r2SCAN gives the (010) surface plane of iron aluminum boride Fe4AlB4 (Immm) a surface energy of 2.28 J m-2.